formula  space group  functional  phonon-limited resistivity at 300 K [μΩ cm]
cubic RbSrMg₄  F4̄3m  PBEsol  31